* Ru in No. 194, substitutional-interstitial Ti-B pair (Ti on the Ru site), 96-atom host supercell: PBEsol on rescaled r²SCAN geometries (remark: not checked against measurements) binding energy (of the most stable configuration found, positive if they attract) 0.173 eV
* Mo in No. 229, interstitial N paired with F sitting off-centre in the Mo vacancy, 108-site supercell, F–N distance 2.66 Å, no shared host neighbors, F coordinated by 4 Mo and N by 5 Mo: PBEsol on rescaled r²SCAN geometries (remark: not checked against measurements; may include binding to the vacancy beside F; the interaction reaches far, so further shells and periodic images may matter) binding energy (positive if they attract) 0.718 eV
* Cu in Fm-3m, Rh-H pair (Rh on Cu's site and interstitial H), 108-site supercell, 4.00 Å apart, sharing 1 host neighbour, H beside 6 Cu: DFT (r2SCAN) (remark: not checked against measurements) binding energy (positive if they attract) 0.027 eV